Within RPBE-D3(0) on r2SCAN+rVV10 geometries, one N2 molecule on free-standing monolayer h-BN with a triangular nine-atom hole (six B and three N) whose 9 rim atoms each carry one H (remark: r2SCAN+rVV10 missed its lab check on the few such cases measured) is found to have an energy of the physisorbed state relative to the separated adsorbate and surface of -0.162 eV.
BH3 adsorbed on α-cristobalite SiO2(101) with 2.4 OSiMe3 and 2.4 OH per nm² (coverage 0.61 per nm², intact) was studied in RPBE-D3//r2SCAN+rVV10 (remark: not checked against measurements; distant slab atoms move, so it may depend on the cell's size; one of several forms of this termination; at best metastable, as a reacted form is lower in r2SCAN+rVV10), where its adsorption energy referenced to half a gas-phase B2H6 molecule equals 0.38 eV.
one Ar atom on free-standing pristine graphene was studied in HSE06-D3(BJ) on r2SCAN+rVV10 geometries (remark: r2SCAN+rVV10 missed its lab check on the few such cases measured), where its energy of the physisorbed state relative to the separated adsorbate and surface equals -0.100 eV.
Within HSE06-D3(BJ)//r2SCAN+rVV10, the reaction AlCH3(g) → AlCH3* (adsorption of a growth species) on 2×2-reconstructed GaN(0001) surface with N adatoms and H coverage (1.05 nm² cell) (remark: not checked against measurements; a bond of the slab itself opens; includes a rearrangement of the surface) is found to have an energy of adsorption (negative when energetically favourable) of -3.44 eV.
Within r2SCAN+rVV10, AlMe2Cl on the clean (111) surface of rhodium (coverage 1.01 per nm², intact) (remark: this method missed its lab check; partly dissociated, with a bond stretched by over 18%; at best metastable, as a reacted form is lower in r2SCAN+rVV10) is found to have an adsorption energy referenced to ½ [Me2AlCl]2 of -1.76 eV.
Within ωB97M-V//r2SCAN+rVV10, hydroxylated rutile SnO2(110) with 4.7 terminal OH and 4.7 bridging OH per nm², with AlCl3 adsorbed (coverage 0.78 per nm², intact) (remark: not checked against measurements; depends on the slab's thickness; a bond of the surface opens) is found to have an adsorption energy referenced to half a gas-phase Al2Cl6 molecule of -1.62 eV.
the atomic S adsorbate on the Ru(0001) slab (1.7 S atoms/nm², most stable site) was studied in BEEF-vdW on rescaled rev-vdW-DF2 geometries (remark: the same calculation in rev-vdW-DF2 missed its lab check on pure metals), where its reaction energy for H2S(g) → S(ads) + H2(g) (negative if exothermic) equals -2.42 eV.
the atomic H adsorbate on the Mo(110) slab (1.8 H atoms/nm², most stable site) was studied in BEEF-vdW on rescaled rev-vdW-DF2 geometries (remark: the same calculation in rev-vdW-DF2 missed its lab check on pure metals), where its energy change per hydrogen atom adsorbed from H2 gas (negative if energy is released) equals -0.56 eV.